Relaxed structures from a DFT study of these cases:
- an O vacancy with added H near the interface of orthorhombic HfO2(100) on amorphous SiO2
- an O vacancy near the interface of orthorhombic HfO2(100) on amorphous SiO2

They can include metastable forms and reference structures, such as a clean host or a free molecule. Learned potentials proposed many of the starting structures, and made any amorphous part.

A periodic cell (HHf50O173Si37, net moment 1 μB), relaxed in r2SCAN:
261
Lattice="11.2608 0 0 0.0512 11.2991 0 0 0 25.829" pbc="T T T"
O 9.644 7.999 0.001
O 11.162 10.248 0.032
O 6.707 1.092 0.125
O 2.871 6.029 0.187
O 4.932 7.653 0.216
O 9.273 1.918 0.288
O 0.332 6.779 0.335
O 7.234 8.858 0.256
O 4.86 4.157 0.415
O 2.452 10.933 0.39
Hf 2.411 1.863 0.94
Hf 9.073 4.132 0.945
Hf 1.086 4.967 0.944
Hf 3.547 9.303 1.077
Hf 11.252 8.6 1.184
Hf 6.809 10.706 1.242
Hf 5.885 2.806 1.345
Hf 4.624 5.885 1.293
Hf 10.428 0.635 1.434
Hf 8.199 7.404 1.4
O 8.76 10.72 1.739
O 4.23 1.612 1.776
O 10.864 3.698 1.838
O 6.561 6.204 1.868
O 1.852 8.438 1.888
O 7.678 3.337 2.41
O 2.023 3.419 2.419
O 5.32 10.073 2.388
O 0.955 1.113 2.456
O 8.866 5.606 2.568
O 4.154 7.903 2.641
O 9.896 7.922 2.551
O 6.475 1.032 2.708
O 3.233 5.59 2.676
O 11.002 10.213 2.672
O 0.729 6.119 2.949
O 5.299 4.006 3.026
O 7.484 8.649 2.989
O 3.022 10.69 3.033
O 9.773 1.632 3.118
Hf 4.603 0.533 3.595
Hf 0.272 2.861 3.607
Hf 7.039 5.118 3.636
Hf 2.419 7.319 3.609
Hf 9.246 9.681 3.707
Hf 7.925 1.828 4.008
Hf 3.425 4.078 4.013
Hf 10.272 6.3 4.009
Hf 5.636 8.581 3.954
Hf 1.265 10.859 3.98
O 3.477 1.977 4.452
O 10.299 4.234 4.512
O 5.802 6.516 4.468
O 1.244 8.767 4.497
O 8.065 11.071 4.518
O 0.507 1.314 5.038
O 7.275 3.577 5.044
O 9.531 8.1 5.043
O 5.044 10.337 5.01
O 2.735 5.83 5.118
O 1.67 3.562 5.202
O 8.435 5.829 5.196
O 3.926 8.073 5.237
O 6.149 1.314 5.283
O 10.674 10.365 5.256
O 4.656 4.27 5.712
O 0.161 6.527 5.729
O 6.919 8.809 5.68
O 2.44 11.063 5.729
O 9.12 2.031 5.764
Hf 2.295 1.82 6.267
Hf 9.077 4.094 6.276
Hf 4.557 6.35 6.26
Hf 0.074 8.626 6.259
Hf 6.83 10.874 6.258
Hf 10.328 0.652 6.616
Hf 5.844 2.89 6.633
Hf 1.359 5.14 6.645
Hf 8.092 7.426 6.581
Hf 3.627 9.659 6.602
O 6.401 6.233 7.096
O 1.912 8.516 7.114
O 4.121 1.74 7.154
O 10.901 3.965 7.161
O 8.646 10.798 7.157
O 0.843 1.16 7.637
O 9.87 7.954 7.63
O 5.393 10.214 7.628
O 7.62 3.442 7.693
O 3.154 5.659 7.68
O 8.756 5.684 7.814
O 4.262 7.961 7.84
O 11.007 10.201 7.823
O 6.51 1.16 7.909
O 2.001 3.395 7.884
O 0.768 6.252 8.345
O 7.504 8.541 8.334
O 9.752 1.745 8.435
O 5.254 3.961 8.39
O 3.052 10.784 8.368
Hf 4.739 0.637 8.895
Hf 0.204 2.894 8.934
Hf 6.923 5.227 8.882
Hf 2.495 7.436 8.87
Hf 9.2 9.726 8.872
Hf 10.171 6.425 9.169
Hf 1.208 10.843 9.184
Hf 7.894 1.939 9.305
Hf 3.426 4.09 9.29
Hf 5.679 8.672 9.275
O 1.203 8.767 9.641
O 5.658 6.583 9.669
O 10.287 4.35 9.814
O 3.557 1.975 9.912
O 8.206 11.221 9.929
O 0.605 1.288 10.226
O 2.714 5.849 10.226
O 9.567 8.162 10.217
O 5.127 10.443 10.224
O 7.257 3.731 10.365
O 8.381 5.976 10.375
O 10.663 10.384 10.381
O 1.646 3.55 10.53
O 3.867 8.197 10.53
O 6.138 1.472 10.555
O 4.626 4.31 11.012
O 11.274 6.571 11.009
O 6.958 8.912 10.953
O 9.028 2.204 11.109
O 2.27 10.851 11.078
Hf 2.305 1.603 11.447
Hf 4.42 6.406 11.431
Hf 0.139 8.666 11.42
Hf 8.991 4.267 11.461
Hf 6.691 10.932 11.603
Hf 9.87 0.45 11.717
Hf 1.186 5.199 11.806
Hf 8.214 7.559 11.838
Hf 5.883 3.053 12.044
O 6.358 6.34 12.131
O 1.822 8.296 12.299
Hf 3.356 9.544 12.316
O 10.828 3.831 12.39
H 0.679 1.221 12.639
O 8.404 10.97 12.564
O 2.956 5.767 12.778
O 3.5 0.841 12.906
O 9.874 8.275 12.854
O 8.79 5.788 12.959
O 10.98 10.451 12.999
O 6.101 1.263 13.057
O 1.828 3.115 13.119
O 5.254 10.31 13.079
Si 0.135 2.56 13.243
O 7.441 3.798 13.173
O 4.594 7.698 13.165
O 4.439 3.316 13.471
Si 6.082 7.187 13.556
O 7.288 8.215 13.554
O 0.73 5.797 13.704
Si 4.849 0.474 13.754
Si 10.336 9.346 14.018
Si 7.81 5.129 14.109
O 2.781 9.804 14.221
Si 3.052 3.381 14.275
Si 2.209 6.035 14.268
O 6.466 5.959 14.592
O 11.183 2.528 14.81
O 0.338 8.718 14.792
O 2.774 4.75 15.08
O 9.209 9.632 15.143
O 2.507 7.332 15.156
Si 1.913 8.846 15.171
O 4.824 0.675 15.372
O 2.829 2.232 15.399
O 8.697 4.939 15.441
O 0.414 0.205 16.011
Si 11.081 1.689 16.176
Si 4.095 1.812 16.31
O 9.499 7.322 16.371
O 9.504 1.548 16.528
O 4.996 3.172 16.472
Si 9.213 8.909 16.609
Si 9.406 5.739 16.672
O 1.84 9.402 16.713
O 10.798 4.973 16.999
O 7.458 3.061 17.194
Si 0.623 10.364 17.171
O 0.565 2.576 17.308
O 7.786 9.113 17.404
O 10.463 9.582 17.418
Si 6.012 3.587 17.664
O 3.682 1.377 17.824
Si 8.65 2.151 17.758
Si 11.044 3.771 18.076
O 6.092 5.158 18.081
O 8.63 5.566 18.066
O 0.988 11.185 18.52
O 7.987 0.945 18.596
O 9.67 3.075 18.627
Si 7.064 8.892 18.868
O 5.556 2.761 18.976
Si 7.328 5.794 18.958
O 5.447 9.039 19.144
Si 4.258 1.851 19.285
O 0.636 4.299 19.318
O 7.296 7.36 19.282
O 1.222 6.885 19.671
Si 8.407 0.101 19.904
O 7.775 9.939 19.879
O 10.042 11.291 19.941
Si 0.321 10.912 19.966
O 4.739 0.555 20.099
O 0.469 9.334 20.179
O 3.291 2.661 20.327
Si 1.134 5.411 20.345
O 3.047 8.721 20.343
O 7.463 5.036 20.374
Si 1.525 8.205 20.569
Si 4.655 8.774 20.558
O 2.614 5.092 20.877
O 0.951 0.476 21.131
O 5.069 4.368 21.142
O 7.979 0.922 21.206
O 5.145 7.423 21.312
Si 3.562 3.903 21.373
Si 6.567 4.619 21.649
Si 4.685 0.182 21.678
O 0.177 5.481 21.657
O 5.028 9.905 21.662
O 1.143 7.871 22.111
O 7.193 3.266 22.245
O 3.256 0.469 22.314
Si 7.236 1.67 22.393
Si 1.687 0.687 22.535
O 5.755 1.043 22.529
O 6.481 5.774 22.787
Si 0.467 6.572 22.826
Si 5.438 7.017 22.857
O 3.387 3.67 22.976
O 1.392 2.161 23.136
O 4.068 6.676 23.631
O 1.252 10.901 23.65
O 8.1 1.416 23.746
O 10.362 6.766 23.661
O 6.151 8.217 23.711
O 1.605 6.149 23.881
Si 2.527 2.867 24.099
Si 2.81 6.943 24.649
O 3.325 1.753 24.937
O 2.635 8.476 25.137
Si 7.908 1.935 25.239
Si 10.143 6.447 25.25
Si 5.861 8.685 25.214
Si 1.152 11.086 25.235
O 1.889 3.595 25.464
O 10.635 4.793 25.498
O 7.417 3.435 25.6
O 5.189 10.111 25.598
O 0.595 1.255 25.756
O 8.597 5.905 25.797

A periodic cell (HHf50O173Si37, charge +1), relaxed in r2SCAN:
261
Lattice="11.2608 0 0 0.0512 11.2991 0 0 0 25.829" pbc="T T T"
O 11.142 10.241 0.026
O 6.694 1.091 0.12
O 2.853 6.025 0.145
O 4.917 7.661 0.215
O 9.26 1.912 0.293
O 0.324 6.768 0.308
O 7.224 8.855 0.271
O 4.845 4.15 0.41
O 2.431 10.925 0.38
Hf 2.397 1.848 0.933
Hf 9.064 4.118 0.934
Hf 1.077 4.96 0.924
Hf 3.532 9.3 1.062
Hf 11.238 8.585 1.165
Hf 6.793 10.706 1.234
Hf 5.873 2.798 1.331
Hf 4.603 5.885 1.264
Hf 10.418 0.62 1.422
Hf 8.187 7.388 1.389
O 8.745 10.71 1.74
O 4.216 1.604 1.776
O 10.856 3.698 1.834
O 6.54 6.191 1.86
O 1.839 8.428 1.878
O 0.939 1.102 2.448
O 7.663 3.33 2.402
O 2.013 3.405 2.425
O 5.314 10.066 2.388
O 9.884 7.911 2.537
O 3.215 5.579 2.649
O 8.849 5.596 2.571
O 4.141 7.896 2.641
O 6.463 1.028 2.702
O 10.992 10.198 2.663
O 0.714 6.119 2.944
O 5.286 3.988 3.032
O 7.474 8.621 2.999
O 3.011 10.684 3.024
O 9.761 1.627 3.111
Hf 4.592 0.525 3.582
Hf 0.259 2.853 3.594
Hf 7.02 5.107 3.621
Hf 2.402 7.308 3.591
Hf 9.227 9.67 3.687
Hf 5.623 8.569 3.944
Hf 7.915 1.819 3.99
Hf 3.414 4.07 3.995
Hf 10.258 6.291 3.998
Hf 1.255 10.848 3.963
O 3.469 1.967 4.456
O 10.292 4.228 4.514
O 5.792 6.503 4.474
O 1.24 8.758 4.497
O 8.047 11.062 4.506
O 0.498 1.3 5.022
O 7.265 3.567 5.039
O 9.52 8.088 5.034
O 5.032 10.328 5.007
O 2.727 5.818 5.099
O 1.657 3.554 5.207
O 8.419 5.819 5.202
O 3.92 8.063 5.25
O 10.662 10.352 5.237
O 6.128 1.309 5.279
O 4.642 4.257 5.721
O 0.152 6.52 5.732
O 6.901 8.8 5.686
O 2.437 11.053 5.728
O 9.11 2.027 5.753
Hf 2.292 1.809 6.247
Hf 0.06 8.618 6.238
Hf 6.809 10.868 6.247
Hf 9.063 4.084 6.26
Hf 4.546 6.331 6.25
Hf 10.318 0.635 6.577
Hf 5.845 2.876 6.62
Hf 1.354 5.133 6.633
Hf 8.068 7.415 6.566
Hf 3.63 9.652 6.592
O 6.382 6.215 7.12
O 1.901 8.515 7.12
O 8.632 10.788 7.121
O 4.095 1.769 7.193
O 10.88 3.971 7.175
O 0.827 1.151 7.607
O 9.843 7.956 7.613
O 5.381 10.216 7.634
O 7.613 3.44 7.694
O 3.14 5.652 7.66
O 8.749 5.674 7.83
O 10.991 10.194 7.806
O 6.484 1.175 7.902
O 1.979 3.387 7.888
O 4.251 7.962 7.869
O 7.472 8.516 8.343
O 9.734 1.741 8.413
O 5.272 3.94 8.422
O 0.762 6.263 8.36
O 3.046 10.776 8.379
Hf 2.478 7.442 8.84
Hf 9.149 9.738 8.848
Hf 4.717 0.63 8.922
Hf 0.182 2.866 8.892
Hf 6.925 5.221 8.888
Hf 10.143 6.474 9.143
Hf 1.197 10.833 9.138
Hf 7.886 1.907 9.287
Hf 3.462 3.976 9.268
Hf 5.665 8.668 9.299
O 1.196 8.781 9.647
O 5.645 6.564 9.723
O 8.078 11.186 9.82
O 10.45 4.417 9.898
O 3.5 1.92 9.976
O 0.573 1.252 10.172
O 2.737 5.788 10.173
O 9.525 8.184 10.207
O 5.109 10.433 10.238
O 10.605 10.418 10.345
O 7.308 3.713 10.376
O 8.404 5.954 10.381
O 1.638 3.482 10.513
O 6.152 1.473 10.563
O 3.84 8.151 10.597
O 11.248 6.65 11.003
O 6.933 8.894 10.989
O 9.174 2.235 11.09
O 4.594 4.266 11.059
O 2.194 10.852 11.14
Hf 1.183 5.196 11.446
Hf 0.088 8.728 11.409
Hf 9.049 4.27 11.468
Hf 4.411 6.343 11.458
Hf 2.157 1.581 11.558
Hf 6.733 10.927 11.612
Hf 10.105 0.528 11.702
Hf 8.177 7.533 11.843
Hf 5.969 3.019 12.031
O 6.353 6.244 12.148
O 1.735 8.325 12.323
Hf 3.292 9.519 12.296
O 8.495 11.11 12.445
H 0.397 1.452 12.539
O 10.93 4.082 12.495
O 2.568 5.878 12.765
O 9.826 8.267 12.84
O 3.457 0.928 12.963
O 8.814 5.779 12.97
O 10.978 10.406 12.981
O 6.092 1.214 13.051
O 5.181 10.29 13.052
O 7.574 3.725 13.173
O 1.968 3.281 13.289
O 4.549 7.471 13.268
O 4.648 3.33 13.509
Si 6.08 7.05 13.601
O 7.232 8.141 13.566
Si 4.813 0.453 13.748
Si 0.454 3.767 13.872
Si 10.274 9.338 14.004
Si 7.891 5.06 14.131
O 2.75 9.771 14.221
Si 3.315 3.452 14.34
Si 2.252 5.978 14.404
O 0.763 5.243 14.486
O 6.532 5.841 14.625
O 11.03 2.614 14.698
O 0.26 8.712 14.801
O 3.26 4.904 15.047
O 9.123 9.631 15.098
O 2.355 7.335 15.207
Si 1.831 8.88 15.184
O 4.794 0.643 15.373
O 8.823 4.92 15.443
O 2.92 2.353 15.459
O 0.382 0.288 15.91
Si 11.055 1.775 16.09
Si 4.143 1.786 16.36
O 9.457 7.353 16.399
O 9.503 1.616 16.494
O 5.098 3.104 16.521
Si 9.141 8.945 16.588
Si 9.416 5.77 16.718
O 1.747 9.493 16.702
O 10.827 5.068 17.099
Si 0.527 10.476 17.119
O 0.599 2.681 17.163
O 7.521 3.082 17.312
O 7.719 9.135 17.383
O 10.372 9.687 17.358
Si 6.053 3.553 17.75
Si 8.725 2.154 17.801
O 3.692 1.36 17.86
Si 11.114 3.797 18.08
O 8.595 5.544 18.068
O 6.069 5.126 18.159
O 0.756 0.06 18.451
O 8.139 0.892 18.6
O 9.78 3.051 18.654
Si 7.041 8.893 18.865
O 5.589 2.693 19.035
Si 7.319 5.791 18.994
O 5.431 9.03 19.158
Si 4.264 1.819 19.334
O 0.76 4.249 19.311
O 7.3 7.363 19.265
O 1.282 6.849 19.641
Si 8.436 0.061 19.949
O 0.601 9.343 19.947
O 7.765 9.924 19.877
Si 0.337 10.919 19.938
O 4.703 0.505 20.136
O 10.049 11.179 20.161
Si 1.19 5.391 20.343
O 3.31 2.653 20.365
O 7.49 5.059 20.419
O 3.083 8.672 20.413
Si 1.542 8.192 20.516
Si 4.687 8.751 20.593
O 2.656 5.098 20.921
O 1.056 0.431 21.085
O 7.931 0.934 21.184
O 5.105 4.35 21.167
O 5.213 7.399 21.319
Si 3.596 3.898 21.404
O 0.186 5.478 21.619
Si 4.698 0.149 21.721
Si 6.595 4.615 21.688
O 5.073 9.878 21.699
O 1.005 7.927 22.028
O 7.225 3.263 22.278
O 3.281 0.413 22.389
Si 7.235 1.666 22.403
Si 1.708 0.657 22.529
O 5.751 1.05 22.551
O 6.494 5.754 22.84
Si 0.425 6.599 22.775
Si 5.465 7.006 22.873
O 3.412 3.667 23.006
O 1.416 2.141 23.114
O 4.074 6.695 23.624
O 10.329 6.739 23.636
O 1.215 10.892 23.637
O 8.107 1.386 23.749
O 6.174 8.208 23.726
O 1.594 6.219 23.812
Si 2.532 2.85 24.097
Si 2.799 6.96 24.619
O 3.323 1.742 24.948
O 2.627 8.487 25.13
Si 7.902 1.924 25.232
Si 10.129 6.431 25.229
Si 5.858 8.687 25.215
Si 1.131 11.077 25.221
O 1.875 3.582 25.456
O 10.625 4.78 25.486
O 7.408 3.426 25.59
O 5.184 10.113 25.595
O 0.578 1.248 25.748
O 8.585 5.889 25.793
O 9.63 7.982 25.815

A periodic cell (HHf50O173Si37, charge +2, net moment 1 μB), relaxed in r2SCAN:
261
Lattice="11.2608 0 0 0.0512 11.2991 0 0 0 25.829" pbc="T T T"
O 11.148 10.228 0.032
O 6.701 1.067 0.129
O 2.854 6.012 0.144
O 4.925 7.647 0.203
O 9.262 1.888 0.297
O 0.324 6.747 0.312
O 7.227 8.836 0.268
O 4.842 4.121 0.431
O 2.438 10.91 0.387
Hf 2.408 1.829 0.93
Hf 9.07 4.094 0.931
Hf 1.078 4.939 0.92
Hf 3.532 9.272 1.044
Hf 4.605 5.873 1.249
Hf 11.24 8.564 1.161
Hf 6.796 10.681 1.237
Hf 5.879 2.769 1.339
Hf 10.422 0.599 1.425
Hf 8.188 7.365 1.381
O 4.221 1.574 1.791
O 10.862 3.671 1.841
O 8.75 10.686 1.751
O 6.542 6.161 1.863
O 1.841 8.406 1.881
O 7.674 3.301 2.411
O 2.021 3.378 2.436
O 5.316 10.045 2.394
O 0.942 1.076 2.467
O 9.888 7.884 2.534
O 8.855 5.567 2.567
O 4.149 7.869 2.625
O 6.471 0.997 2.716
O 3.237 5.553 2.653
O 10.995 10.172 2.672
O 0.724 6.088 2.947
O 7.478 8.598 2.999
O 3.01 10.656 3.048
O 9.769 1.597 3.127
O 5.298 3.937 3.056
Hf 4.591 0.496 3.584
Hf 0.267 2.82 3.593
Hf 7.024 5.072 3.612
Hf 2.41 7.282 3.578
Hf 9.23 9.642 3.683
Hf 5.622 8.546 3.93
Hf 7.922 1.785 3.993
Hf 3.419 4.034 3.988
Hf 10.262 6.261 3.985
Hf 1.252 10.822 3.969
O 3.468 1.931 4.481
O 10.296 4.194 4.52
O 5.796 6.475 4.473
O 1.239 8.724 4.497
O 8.058 11.029 4.527
O 7.276 3.531 5.047
O 9.528 8.054 5.028
O 5.035 10.298 5.013
O 0.496 1.274 5.061
O 2.731 5.784 5.101
O 1.661 3.52 5.212
O 8.421 5.786 5.191
O 3.917 8.035 5.229
O 6.138 1.271 5.298
O 10.661 10.321 5.263
O 4.652 4.224 5.725
O 0.147 6.478 5.736
O 6.907 8.771 5.682
O 2.422 11.021 5.748
O 9.114 1.984 5.779
Hf 9.074 4.045 6.243
Hf 4.555 6.302 6.222
Hf 0.073 8.575 6.231
Hf 6.821 10.827 6.245
Hf 2.285 1.776 6.256
Hf 8.077 7.382 6.537
Hf 10.324 0.599 6.604
Hf 5.846 2.845 6.61
Hf 1.356 5.092 6.622
Hf 3.622 9.617 6.577
O 6.386 6.194 7.111
O 1.912 8.447 7.106
O 4.102 1.73 7.196
O 10.884 3.931 7.185
O 8.638 10.756 7.167
O 9.85 7.913 7.604
O 5.374 10.18 7.628
O 0.829 1.115 7.683
O 7.614 3.408 7.699
O 3.154 5.602 7.664
O 8.743 5.635 7.802
O 4.267 7.917 7.838
O 11.016 10.152 7.842
O 6.498 1.119 7.933
O 1.979 3.349 7.891
O 7.491 8.502 8.33
O 5.276 3.904 8.418
O 0.769 6.215 8.366
O 3.03 10.734 8.38
O 9.728 1.712 8.458
Hf 2.509 7.386 8.812
Hf 9.196 9.665 8.835
Hf 4.7 0.591 8.897
Hf 0.171 2.829 8.911
Hf 6.923 5.2 8.87
Hf 10.141 6.362 9.104
Hf 3.46 3.975 9.236
Hf 1.202 10.821 9.207
Hf 7.856 1.936 9.282
Hf 5.675 8.632 9.254
O 1.267 8.742 9.646
O 5.638 6.533 9.697
O 10.334 4.325 9.844
O 3.494 1.889 9.958
O 8.277 11.219 9.953
O 2.732 5.76 10.188
O 9.567 8.078 10.168
O 5.106 10.383 10.213
O 0.504 1.234 10.331
O 7.267 3.713 10.379
O 8.376 5.95 10.376
O 10.672 10.275 10.4
O 1.643 3.467 10.511
O 6.14 1.436 10.567
O 3.843 8.107 10.57
O 6.951 8.894 10.934
O 4.588 4.243 11.048
O 11.255 6.503 11.028
O 2.322 10.85 11.136
O 9.05 2.232 11.157
Hf 0.129 8.523 11.326
Hf 4.45 6.325 11.436
Hf 9.732 0.405 11.53
Hf 2.221 1.569 11.531
Hf 9.014 4.292 11.474
Hf 1.278 5.127 11.547
Hf 6.613 10.911 11.624
Hf 8.211 7.593 11.832
Hf 5.956 3.036 12.056
O 6.375 6.317 12.143
Hf 3.336 9.432 12.287
O 10.894 3.952 12.427
O 1.723 8.302 12.367
O 8.326 10.95 12.538
O 9.842 8.625 12.742
O 2.707 5.899 12.767
H 0.694 0.635 13
O 3.503 1.111 12.985
O 8.852 5.866 12.968
O 5.125 10.366 13.049
O 6.094 1.262 13.088
O 1.943 3.336 13.247
O 7.552 3.829 13.161
O 4.573 7.598 13.211
O 10.785 11.005 13.192
O 4.657 3.484 13.541
O 7.257 8.237 13.528
Si 6.096 7.156 13.575
Si 4.8 0.527 13.783
Si 0.408 3.785 13.831
Si 10.225 9.66 13.988
Si 7.891 5.158 14.123
O 0.702 5.351 14.217
O 2.778 9.835 14.18
Si 3.294 3.503 14.341
Si 2.224 6.04 14.36
O 6.541 5.962 14.616
O 11.063 2.637 14.702
O 0.253 8.98 14.663
O 3.106 4.926 15.101
O 2.249 7.409 15.134
Si 1.804 8.983 15.129
O 9.085 9.736 15.125
O 4.785 0.687 15.401
O 2.907 2.38 15.433
O 8.817 4.979 15.428
O 0.395 0.333 15.943
Si 11.056 1.811 16.111
O 9.487 7.409 16.343
Si 4.12 1.843 16.373
O 9.497 1.67 16.484
O 5.061 3.171 16.52
Si 9.143 8.992 16.584
Si 9.424 5.833 16.698
O 1.744 9.52 16.667
O 10.835 5.11 17.05
Si 0.54 10.503 17.134
O 0.598 2.725 17.172
O 7.499 3.133 17.28
O 7.725 9.139 17.388
O 10.385 9.715 17.356
Si 6.038 3.608 17.742
Si 8.706 2.214 17.785
O 3.667 1.412 17.865
O 8.604 5.624 18.049
Si 11.106 3.856 18.067
O 6.076 5.181 18.147
O 0.804 0.054 18.472
O 8.116 0.957 18.586
O 9.759 3.127 18.626
Si 7.041 8.921 18.872
O 5.575 2.743 19.023
Si 7.328 5.834 18.992
O 5.428 9.051 19.149
Si 4.259 1.859 19.337
O 0.758 4.307 19.289
O 7.307 7.399 19.304
O 1.3 6.888 19.651
Si 8.427 0.115 19.927
O 7.758 9.977 19.861
O 0.555 9.357 19.996
Si 0.331 10.939 19.951
O 4.712 0.542 20.125
O 10.045 11.244 20.106
Si 1.197 5.426 20.341
O 3.305 2.678 20.375
O 7.496 5.063 20.396
O 3.069 8.742 20.414
Si 1.54 8.227 20.537
Si 4.677 8.785 20.584
O 2.656 5.118 20.932
O 1.036 0.449 21.104
O 7.935 0.975 21.175
O 5.108 4.367 21.173
O 5.176 7.422 21.309
Si 3.598 3.92 21.415
O 0.182 5.499 21.607
Si 4.706 0.176 21.709
Si 6.605 4.635 21.677
O 5.093 9.908 21.684
O 1.03 7.934 22.055
O 7.237 3.293 22.288
O 3.284 0.422 22.377
Si 7.237 1.694 22.4
Si 1.714 0.661 22.536
O 5.75 1.084 22.542
O 6.506 5.788 22.814
Si 0.43 6.601 22.777
Si 5.456 7.022 22.854
O 3.417 3.677 23.017
O 1.423 2.139 23.134
O 4.077 6.687 23.621
O 10.333 6.729 23.64
O 1.231 10.886 23.643
O 8.104 1.39 23.745
O 6.163 8.225 23.709
O 1.592 6.198 23.817
Si 2.547 2.847 24.102
Si 2.799 6.942 24.612
O 3.339 1.737 24.956
O 2.625 8.469 25.132
Si 7.903 1.905 25.234
Si 10.131 6.412 25.227
Si 5.862 8.679 25.206
Si 1.137 11.064 25.225
O 1.886 3.567 25.468
O 10.629 4.758 25.49
O 7.408 3.404 25.605
O 5.187 10.1 25.604
O 0.586 1.232 25.763
O 8.589 5.867 25.793
O 9.632 7.963 25.816
